ilmenite-type calcium stannate, point defect Ca$_{\mathrm{Sn}}$, growth conditions most conducive to defect formation by r2SCAN with HSE06 band edges (remark: further charges may be stable) → formation energy with Fermi level at valence band top (charge 0) 5.38 eV, formation energy with Fermi level at valence band top (charge -1) 5.48 eV, formation energy with Fermi level at valence band top (charge -2) 7.59 eV